{"formula": "Cd2Al4Cr3Te12", "sg": "P-3m1", "case": "(0001) surface", "xc": "r2SCAN+rVV10", "work function [eV]": 5.05}
{"formula": "Ni26Pt5AuSnGe30B", "sg": "Pm", "xc": "DFT (r2SCAN)", "net magnetization [Bohr magnetons per atom]": 0.00}